## Be₂Br₃Cl (space group Cm)
HSE06 results
remark: doubtful: it includes the strain energy of another functional's geometry
BeBr₂–BeCl₂ mixing energy (Ibam endmembers as reference): 0.769 meV atom⁻¹

## Be₂BrCl₃ (space group Cm)
HSE06 results
remark: doubtful: it includes the strain energy of another functional's geometry
BeBr₂–BeCl₂ mixing energy (Ibam endmembers as reference): 0.763 meV atom⁻¹